Crystal  Space group  Functional  Result
Nb<sub>2</sub>RhIrSn<sub>2</sub>  No. 6  DFT-r2SCAN  average QTAIM charge of Nb 1.35 e; average QTAIM charge of Rh -1.42 e; average QTAIM charge of Ir -1.77 e; average QTAIM charge of Sn 0.24 e
BaAuIn<sub>2</sub>  No. 63  DFT-r2SCAN  average QTAIM charge of Ba 1.25 e; average QTAIM charge of Au -1.20 e; average QTAIM charge of In -0.02 e
Ca<sub>3</sub>AsP  No. 14  r2SCAN+rVV10  average QTAIM charge of Ca 1.39 e; average QTAIM charge of As -2.10 e; average QTAIM charge of P -2.08 e
NdRh2B2C  I4/mmm  DFT-r2SCAN  average QTAIM charge of Nd 1.78 e; average QTAIM charge of Rh -0.47 e; average QTAIM charge of B 0.75 e; average QTAIM charge of C -2.35 e
filled skutterudite LaFe4As12  Im-3  DFT-r2SCAN  average QTAIM charge of La 1.59 e; average QTAIM charge of Fe 0.25 e; average QTAIM charge of As -0.21 e
Rb<sub>2</sub>NaInCl<sub>6</sub>  No. 225  r2SCAN+rVV10  average QTAIM charge of Rb 0.89 e; average QTAIM charge of Na 0.88 e; average QTAIM charge of In 1.77 e; average QTAIM charge of Cl -0.74 e
K4NaF5  R-3m  DFT-r2SCAN  average QTAIM charge of K 0.87 e; average QTAIM charge of Na 0.90 e; average QTAIM charge of F -0.87 e
Ba<sub>2</sub>RhAu<sub>3</sub>In<sub>4</sub>  No. 115  DFT-r2SCAN  average QTAIM charge of Ba 1.32 e; average QTAIM charge of Rh -0.79 e; average QTAIM charge of Au -1.08 e; average QTAIM charge of In 0.35 e
CaAg2GaF8  P2/m  DFT-r2SCAN  average QTAIM charge of Ag 1.07 e; average QTAIM charge of Ca 1.70 e; average QTAIM charge of Ga 2.20 e; average QTAIM charge of F -0.75 e
GaSn5Te6  C2/m  r2SCAN+rVV10  average QTAIM charge of Ga 0.46 e; average QTAIM charge of Sn 0.68 e; average QTAIM charge of Te -0.65 e
Na4Lu(CO3)3F  Cc  DFT-r2SCAN  average QTAIM charge of Na 0.90 e; average QTAIM charge of Lu 2.28 e; average QTAIM charge of C 2.35 e; average QTAIM charge of O -1.34 e; average QTAIM charge of F -0.84 e
Ag<sub>4</sub>AuF<sub>5</sub>  No. 71  DFT-r2SCAN  average QTAIM charge of Ag 0.85 e; average QTAIM charge of Au 0.03 e; average QTAIM charge of F -0.69 e
Na<sub>3</sub>Ca<sub>2</sub>TaO<sub>6</sub>  No. 12  DFT-r2SCAN  average QTAIM charge of Na 0.87 e; average QTAIM charge of Ca 1.54 e; average QTAIM charge of Ta 2.94 e; average QTAIM charge of O -1.44 e
orthorhombic triiron boride  -  DFT-r2SCAN  average QTAIM charge of Fe 0.29 e; average QTAIM charge of B -0.87 e
RaGeTeO6  P-6c2  DFT-r2SCAN  average QTAIM charge of Ra 1.74 e; average QTAIM charge of Ge 2.52 e; average QTAIM charge of Te 3.40 e; average QTAIM charge of O -1.28 e
Cl6Cs2KPu  P2_1/c, no. 14  r2SCAN+U  average QTAIM charge of Cs 0.89 e; average QTAIM charge of K 0.86 e; average QTAIM charge of Pu 2.06 e; average QTAIM charge of Cl -0.78 e
Ca<sub>5</sub>Ag<sub>4</sub>Ga  No. 123  DFT-r2SCAN  average QTAIM charge of Ca 1.33 e; average QTAIM charge of Ag -1.31 e; average QTAIM charge of Ga -1.43 e
C<sub>22</sub>H<sub>18</sub>Ag<sub>4</sub>N<sub>4</sub>O<sub>8</sub>  No. 2  r2SCAN+rVV10  average QTAIM charge of Ag 0.69 e; average QTAIM charge of C 0.49 e; average QTAIM charge of O -1.25 e; average QTAIM charge of N -1.28 e; average QTAIM charge of H 0.08 e
LiPdGa  No. 164  DFT-r2SCAN  average QTAIM charge of Li 0.85 e; average QTAIM charge of Pd -1.00 e; average QTAIM charge of Ga 0.15 e
HfRh<sub>5</sub>Ga<sub>4</sub>  No. 123  DFT-r2SCAN  average QTAIM charge of Hf 1.58 e; average QTAIM charge of Rh -0.84 e; average QTAIM charge of Ga 0.65 e
C18H14N2  P21  r2SCAN+rVV10  average QTAIM charge of C 0.08 e; average QTAIM charge of H 0.08 e; average QTAIM charge of N -1.30 e
La<sub>2</sub>PdAl<sub>2</sub>  No. 12  DFT-r2SCAN  average QTAIM charge of La 1.12 e; average QTAIM charge of Pd -2.03 e; average QTAIM charge of Al -0.11 e
NbVW  No. 129  DFT-r2SCAN  average QTAIM charge of Nb 0.34 e; average QTAIM charge of V 0.56 e; average QTAIM charge of W -0.90 e
LaY2In2  P4/mbm  DFT-r2SCAN  average QTAIM charge of La 0.67 e; average QTAIM charge of Y 1.34 e; average QTAIM charge of In -1.68 e
KSr2AcTe4  P2/m  r2SCAN+rVV10  average QTAIM charge of K 0.78 e; average QTAIM charge of Sr 1.49 e; average QTAIM charge of Ac 1.93 e; average QTAIM charge of Te -1.42 e
Y<sub>4</sub>Ni<sub>2</sub>GaGe<sub>4</sub>  No. 12  DFT-r2SCAN  average QTAIM charge of Y 1.61 e; average QTAIM charge of Ni -0.62 e; average QTAIM charge of Ga -0.73 e; average QTAIM charge of Ge -1.12 e
Ba<sub>3</sub>MgGe<sub>2</sub>O<sub>8</sub>  No. 164  DFT-r2SCAN  average QTAIM charge of Ba 1.60 e; average QTAIM charge of Mg 1.78 e; average QTAIM charge of Ge 2.38 e; average QTAIM charge of O -1.42 e
Mg<sub>2</sub>RuAl  No. 99  DFT-r2SCAN  average QTAIM charge of Mg 1.26 e; average QTAIM charge of Ru -3.08 e; average QTAIM charge of Al 0.55 e
Ag2Au3Sb  Cmmm  DFT-r2SCAN  average QTAIM charge of Ag 0.22 e; average QTAIM charge of Au -0.29 e; average QTAIM charge of Sb 0.42 e
K3Ba2NpSe6  C2/m  r2SCAN+rVV10  average QTAIM charge of K 0.80 e; average QTAIM charge of Ba 1.43 e; average QTAIM charge of Np 1.92 e; average QTAIM charge of Se -1.20 e
Fr<sub>4</sub>CdBi<sub>2</sub>  No. 166  r2SCAN+rVV10  average QTAIM charge of Fr 0.67 e; average QTAIM charge of Cd -0.17 e; average QTAIM charge of Bi -1.25 e
SrRhAsO6  P312  DFT-r2SCAN  average QTAIM charge of Sr 1.72 e; average QTAIM charge of Rh 1.84 e; average QTAIM charge of As 2.84 e; average QTAIM charge of O -1.07 e